DFT-r2SCAN run on MgBeSn₂P₂As₂ (P1), +1% biaxial strain in the (001) plane finished: volume = 23.8 Å³/atom
vdW-DF-cx run on Zr₂Zn (P6₃/mmc) finished: volume = 19.4 Å³/atom
PET-OMat-S (machine-learned potential) run on NaAcSeTe (R3m) finished: volume = 34.2 Å³/atom
DFT-r2SCAN run on AgHg₂BSe₄ (Pmn2₁) finished: volume = 24.1 Å³/atom
mBEEF run on SrPdF6 (Fm-3m), +1% biaxial strain in the (001) plane finished: volume = 20.4 Å³/atom
DFT-PBEsol run on LiSb3O4Cl2 (Amm2), +2% biaxial strain in the (100) plane finished: volume = 16.7 Å³/atom
r2SCAN+SOC run on ordered Ga₀.₅Al₁.₅PBi (R3m) finished: volume = 25.9 Å³/atom
HSE06+D3(BJ) run on Ca₂PbBr₆ (C2/m), +1.2% biaxial strain in the (001) plane finished: volume = 32.7 Å³/atom